Q: What does r²SCAN give for CaRuO4 [Pbcn]?
A: The average QTAIM charge of Ca is 1.65 e, the average QTAIM charge of Ru is 2.22 e and the average QTAIM charge of O is -0.97 e.

Q: What does r²SCAN+rVV10 give for Sr3LaY2Te6 [C2/m, No. 12]?
A: The average QTAIM charge of Sr is 1.41 e, the average QTAIM charge of La is 1.53 e, the average QTAIM charge of Y is 1.72 e and the average QTAIM charge of Te is -1.53 e.

Task: estimate the r²SCAN result for B2 ZrRu [Pm-3m].
Answer: average QTAIM charge of Zr 1.55 e and average QTAIM charge of Ru -1.55 e

Task: estimate the r²SCAN result for RbFeUS3 [Cmcm, No. 63].
Answer: average QTAIM charge of Rb 0.84 e, average QTAIM charge of Fe 0.79 e, average QTAIM charge of U 1.96 e and average QTAIM charge of S -1.19 e

Q: What does r²SCAN give for LaCu10Ag [Pmmm]?
A: The average QTAIM charge of La is 1.49 e, the average QTAIM charge of Cu is -0.15 e and the average QTAIM charge of Ag is 0.05 e.

Task: estimate the r²SCAN result for Ba2Pd6AlB [R-3m, No. 166].
Answer: average QTAIM charge of Ba 1.26 e, average QTAIM charge of Pd -0.66 e, average QTAIM charge of Al 1.40 e and average QTAIM charge of B 0.04 e

Task: estimate the r²SCAN+rVV10 result for Na6ZnBr8 [Fm-3m].
Answer: average QTAIM charge of Na 0.87 e, average QTAIM charge of Zn 1.10 e and average QTAIM charge of Br -0.79 e

Task: estimate the r²SCAN+rVV10 result for W3MoTe4Se4 [P3m1, No. 156].
Answer: average QTAIM charge of W 1.03 e, average QTAIM charge of Mo 0.63 e, average QTAIM charge of Te -0.32 e and average QTAIM charge of Se -0.61 e

Q: What does r²SCAN+rVV10 give for C8H7N3OS [P21/c, No. 14]?
A: The average QTAIM charge of C is 0.52 e, the average QTAIM charge of H is 0.09 e, the average QTAIM charge of O is -1.22 e, the average QTAIM charge of N is -1.28 e and the average QTAIM charge of S is 0.30 e.

Q: What does r²SCAN give for LaTa2O6 [C2/m]?
A: The average QTAIM charge of La is 2.27 e, the average QTAIM charge of Ta is 2.79 e and the average QTAIM charge of O is -1.31 e.

Task: estimate the r²SCAN result for SrCu3Ge [P4/nmm, No. 129].
Answer: average QTAIM charge of Sr 1.37 e, average QTAIM charge of Cu -0.26 e and average QTAIM charge of Ge -0.58 e

Q: What does r²SCAN give for Heusler GdAg2In?
A: The average QTAIM charge of Gd is 1.51 e, the average QTAIM charge of Ag is -0.70 e and the average QTAIM charge of In is -0.11 e.